Computed values

Calculations on BaAg<sub>2</sub>PuCl<sub>8</sub> (P-1, triclinic) with r2SCAN+U yield a volume of 29.9 Å³ per atom.

With DFT (r2SCAN), we obtain for BaNiScSe<sub>3</sub> (C2/m, monoclinic) a volume of 23.9 Å³ per atom.

With DFT (r2SCAN), we obtain for Hf5Mn4Ag (P4/mmm) a volume of 17.4 Å³ per atom.

With r2SCAN+rVV10, we obtain for Ba<sub>2</sub>InSbAs (P2<sub>1</sub>/m, monoclinic) a volume of 36.4 Å³ per atom.

Calculations on Co<sub>2</sub>SbTe<sub>3</sub> (Pm, monoclinic) with DFT (r2SCAN) yield a volume of 21.6 Å³ per atom.

With r2SCAN+rVV10, we obtain for C<sub>15</sub>H<sub>13</sub>Cl<sub>2</sub>N<sub>5</sub>Zn (C2/c, monoclinic) a volume of 10.5 Å³ per atom.

Calculations on Mg<sub>2</sub>Rh<sub>3</sub>Ga<sub>5</sub> (C2/c, monoclinic) with DFT (r2SCAN) yield a volume of 15.8 Å³ per atom.

Calculations on C<sub>10</sub>H<sub>6</sub>Cl<sub>6</sub>CoN<sub>2</sub> (P-4b2, tetragonal) with r2SCAN+rVV10 yield a volume of 13.3 Å³ per atom.